Calculated properties

LAK on r²SCAN geometries predicts that an H atom (of a hydroxyl; nearest O at 0.970 and 2.86 Å; its O has In at 2.17 Å (which has 5 O), In at 2.30 Å (5 O), In at 2.36 Å (5 O)) at two interstitial H from a split H2 (charge 0; as one H on metal and a hydroxyl; the metals nearest to either H are In at 1.8 Å, Zn at 2.3 Å, Zn at 2.4 Å, In at 2.8 Å and In at 2.8 Å) in amorphous In-Zn-O with In:Zn = 5:1 (remark: such values missed their lab check, which had only other elements; a learned potential made the glass) has a ²H quadrupole coupling constant C_Q of 0.291 MHz and a quadrupole asymmetry parameter η of 0.00.
rev-vdW-DF2 gives CH₃CH(CH)NCHCNC(CH₃)CH₃ on Co/Si-terminated CoSi₂(110) (remark: this method missed its lab check) a formation energy (gas-phase references: CH₄, NH₃, H₂) of 7.17 eV.
r²SCAN with HSE06 band edges + a polaron self-interaction correction gives a Na_Dy center in cubic dysprosium(III) oxide (Ia-3) (Wyckoff 8a site, 6-fold coordinated by O, mean neighbour distance 2.28 Å) a no-phonon line energy for electron trapping by the defect in charge state -1 of 3.98 eV, a lattice reorganization energy λ (e⁻ capture, initial q = -1) of 1.10 eV, an avg. phonon energy (e⁻ capture at q = -1) of 45 meV, a lower limit on the Huang–Rhys factor for electron capture by a center of charge -1 of 24.3, a classical electron capture barrier for charge state -1 of 1.89 eV and an emission bandwidth at 300 K for electron capture by a center of charge -1 of 0.63 eV.
r2SCAN predicts that hexagonal hafnium diboride (P6/mmm) (AlB₂-type crystal, [10-10] tensile test, cell otherwise free to relax) has a spacing of the B-B neighbours stretched most by the load at 0% strain in tension of 1.811 Å, a spacing of the B-B neighbours stretched most by the load at 1% strain in tension of 1.830 Å, a spacing of the B-B neighbours stretched most by the load at 2.5% strain in tension of 1.863 Å, a spacing of the B-B neighbours stretched most by the load at 5% strain in tension of 1.924 Å, a spacing of the B-B neighbours stretched most by the load at 7.5% strain in tension of 2.006 Å and a spacing of the B-B neighbours stretched most by the load at 10% strain in tension of 2.111 Å.
HSE06 gives a regular Zr-O bond near the interface of orthorhombic Hf0.5Zr0.5O2(100) on amorphous SiO2 (0.6 Å into the orthorhombic Hf0.5Zr0.5O2 from interface 1, total charge 0, reaction: Zr-O + H2O → Zr-OH + H-O) (remark: one path at one site in one model; a route with other bond changes is lower; not checked against measurements) an E_TS − E(site⁰) − E(H₂O, gas) of 0.48 eV.
TASK predicts that N on O's site near the interface of Al2O3 on GaN(0001) (1.1 Å into the amorphous Al2O3 from interface 1, the Ga face, (0001), of GaN against Al2O3, at a site bonded to 2 Al + 1 Ga) (remark: one site in one model; one charge is only metastable; the glass itself may hold the carrier; includes a wider rearrangement of the stack; its depth differs with its charge; the same calculation in HSE06 missed its lab check) has an E_t − E_v (+2/0), GaN of -0.81 eV.
PBE0-D3(BJ) on r²SCAN+rVV10 geometries gives the reaction Si-O + HCl → Si-Cl + H-O of one molecule with one Si-O bond in borosilicate glass with a 4:15 molar ratio of boron to silicon (model composition Si₃₀B₈O₇₂) (attack on the Si of an SiO4 unit at one 1.62 Å bond chosen for a low saddle point, leaving O shared by 2 Si with a bridging angle of 127°) (remark: the same calculation in r2SCAN+rVV10 missed its lab check on reaction energies; the glass is a bond-switching model) a product-state energy with the free molecule plus empty glass as the zero of energy (negative = more stable) of 0.56 eV.
r2SCAN gives vacancy-assisted Zn migration in hexagonal tungsten monocarbide (P-6m2) (substituting for C, as a complex with a vacant C site) a Bader charge on Zn in the most stable configuration of -0.44 e, a μ(Zn) in the lowest-energy state of 0 μ_B, a defect relaxation volume in the ground state of 9.5 Å3, a nearest zinc-tungsten separation in the lowest-energy state of 2.31 Å and a nearest zinc-carbon separation in the lowest-energy state of 2.84 Å.